Computed values

rearranged form of amorphous InGaZnO4 with OH, then modified (OH replaced by Cl: 6.9 per nm²), recoil ejection of ZnCl from the surface, kick along the outward normal to the group ZnCl as a whole with ligands that it shared with its neighbours, which has 3 Zn-O, 1 Zn-Cl and 2 Cl-Zn bonds to the surface and whose Zn lies 1.70 Å below the highest atom, 1.16 nm² cell at 0 K by r2SCAN (remark: a learned potential made the glass) -> mean length of its Zn-O bonds to the surface before the kick 1.97 Å, length of the Zn-Cl bond anchoring it to the surface prior to recoil 2.57 Å, mean length of its Cl-Zn bonds to the surface before the kick 2.37 Å, Zn-Cl bond length within the group before the kick 2.53 Å, initial net Bader charge of the group 0.72 e, initial Bader charge of the Zn recoil atom 1.30 e
Sb<sub>2</sub>Te<sub>3</sub>, primary knock-on tellurium atom, tetradymite structure, bonded to 3 Sb, 140-atom cell at 0 K, at r2SCAN+rVV10's lattice, kicked along [0.68 -1 0.32 0.05], 28° from pointing at a bonded neighbour, on a line that passes 1.2 Å from the Te atom 4.1 Å ahead, one trajectory after a recoil of 18.8 eV by r2SCAN (remark: not checked against measurements) -> stored defect energy after relaxation 3.39 eV
aqueous cleavage of the Si-O bond of the silicon oxynitride cluster model Si(NH<sub>2</sub>)<sub>2</sub>(OH)-OSiH<sub>3</sub> by two HF, 3 further explicit waters, etchant at 1 mol/L, its parts already together, associative path by ωB97M-V/SMD//B3LYP-D4 (remark: this method missed its lab check) -> Gibbs free energy of the third intermediate (adduct) relative to the separated reactants at 25 °C -79.9 kJ/mol, Gibbs free energy change at 25 °C from the separated reactants to transition state 4 (H-transfer step) -53.9 kJ/mol, ΔG(INT4) vs. separated reactants (adduct, 25 °C) -63.1 kJ/mol, free-energy difference at 25 °C (fifth transition state, with Si–O cleavage, minus separated reactants) -46.3 kJ/mol, Gibbs free energy change from the separated reactants to the product complex at 25 °C -106.2 kJ/mol
substitutional Ga on one Al site 2.9 Å below the Al-terminated NiAl(100) surface by BEEF-vdW on rescaled rev-vdW-DF2 geometries (remark: the same calculation in rev-vdW-DF2 missed its lab check on pure metals) -> segregation energy E<sub>seg</sub> with respect to the same type of site at a depth of 5.7 Å (negative if this site is favoured) -0.01 eV